DFT results

| Compound | Case | Theory | Remark | Result |
|---|---|---|---|---|
| WCp2 adsorbed on W(110) | - | RPBE//rev-vdW-DF2 | the same calculation in rev-vdW-DF2 missed its lab check | formation energy relative to W(s), CH4(g) and H2(g) 11.59 eV |
| F on O's site in amorphous In-Ga-Zn oxide (In:Ga:Zn = 1:3:2) | at an O site originally bonded to Ga at 1.82 Å, Ga at 1.88 Å, Zn at 1.94 Å, Fermi level at the conduction band minimum, against ½F2 and ½O2 | HSE06 (relaxed in HSE06) | a learned potential made the glass; not checked against measurements; one site in one model; the ion has left its site, so it's more like an interstitial near a neutral vacancy | energy of formation for charge state -1 0.20 eV |
| SiHI2 adsorbed on the Co/Si-terminated CoSi2(110) surface | - | rev-vdW-DF2 | this method missed its lab check; some starts fell apart, so it may be short-lived | formation energy w.r.t. HI(g) + SiH4(g) + H2(g) -2.96 eV |
| N vacancy near the interface of Si3N4 on the polar faces of GaN | 5.1 Å deep in a-Si3N4 on Ga-face GaN (0001), interface 1, 3 Si neighbours, Fermi level at the GaN valence-band maximum, chemical potential from the N2 molecule | HISS | one site in one model; includes a wider rearrangement of the stack; not checked against measurements | formation energy for a defect charge of +1 -3.44 eV; formation energy for a defect charge of 0 -0.67 eV; formation energy for a defect charge of -1 2.71 eV |
| one N atom replacing one O atom in amorphous In-Zn oxide (In:Zn atomic ratio 1:2) | replacing O that was bonded to Zn at 1.88, 1.92, 1.94 and 2.12 Å, Fermi energy at the conduction band edge, with respect to ½N2 and ½O2 | DFT (r2SCAN) | a learned potential made the glass; not checked against measurements, and a related check on crystals missed; one site in one model; in a larger cell the conduction band may take its electrons | energy of formation for charge state -1 4.54 eV |
| cyclo[C(CHCH2)CHCHCHCH]* on Ru(0001) | - | r2SCAN+rVV10//rev-vdW-DF2 | the same calculation in rev-vdW-DF2 missed its lab check | energy of formation from CH4(g) and H2(g) 5.35 eV |
| cyclo[CH(O)CH2CHCHCHCH]* on Rh(111) | - | r2SCAN+rVV10//rev-vdW-DF2 | the same calculation in rev-vdW-DF2 missed its lab check; the slab's lower magnetic state isn't used | formation energy w.r.t. H2O(g) + CH4(g) + H2(g) 5.64 eV |
| interstitial O in amorphous In-Ga-Zn oxide (In:Ga:Zn = 10:1:1) | at a site where it rests at charge 0 as a peroxide ion, with O bonded to In at 2.23 Å, In at 2.25 Å, and O bonded to Zn at 1.97 Å, In at 2.26 Å, In at 2.41 Å, Fermi level at the conduction band minimum, against ½O2 | DD-PBE0 | a learned potential made the glass; not checked against measurements, and a related check on crystals missed; a single hole may be bound too weakly; one site in one model | energy of formation for charge state -1 0.48 eV |
| Al(CH3CH(CH2)CH3)(N(CH3)2) adsorbed on Al/Sc-terminated Al3Sc(111) | - | RPBE//rev-vdW-DF2 | the same calculation in rev-vdW-DF2 missed its lab check | formation energy ΔE_f with respect to solid aluminum and gaseous CH4, NH3 and H2 4.77 eV |
| adsorbed CH3CH2O on Mo(110) with preadsorbed CH2CHCH2 at 2.7 per nm² | slab cell with a surface area of 1.12 nm² | rev-vdW-DF2 | this method missed its lab check on clean surfaces | formation energy w.r.t. CH4(g) + H2O(g) + H2(g) 0.11 eV; change in adsorption energy relative to the clean surface (positive = weaker binding) 0.26 eV |
| substitutional F at the O site in a-InGaZnO with In:Ga:Zn = 1:2:1 | site: O, original neighbors: Ga 1.95 Å, Ga 1.98 Å, Zn 2.03 Å, In 2.16 Å, Fermi level: CBM, reference states: ½F2 and ½O2 | DD-PBE0 | a learned potential made the glass; not checked against measurements; one site in one model; includes a lasting rearrangement of the glass | energy of formation for charge state +1 -0.37 eV |
| one N atom replacing one O atom in amorphous In-Zn oxide (In:Zn atomic ratio 1:5) | O position with first-shell Zn at 1.98, 2.01 Å and In at 2.16, 2.23 Å in the undefected host, E_F at the CB minimum, (1/2)N2 and (1/2)O2 as energy references | DD-PBE0 | a learned potential made the glass; not checked against measurements, and a related check on crystals missed; a single hole may be bound too weakly; one site in one model | energy of formation for charge state 0 4.76 eV |